DFT results

| Crystal | Case | Method | Remark | lg(k/s⁻¹), adsorbed state → TS, at 800 °C | lg(k/s⁻¹), adsorbed state → TS, at 1000 °C |
|---|---|---|---|---|---|
| H-covered Si(001)-2×1 | reaction GaCl3(g) + H* → GaCl2* + HCl(g) (exchange with a surface group; the two bonds swap partners) at a surface Si atom, 2.36 nm² cell | transition-state theory on HSE06-D3(BJ)//r2SCAN+rVV10 | not checked against measurements | 7.7 | 8.6 |